Task: estimate the DFT-PBEsol result for Ru(0001) with 1/4 ML of substitutional Cr in the topmost layer (remark: the added element's arrangement is assumed).
Answer: d-band center of surface-layer Cr relative to the Fermi level -0.20 eV and d-band center of surface-layer Ru relative to the Fermi level -1.44 eV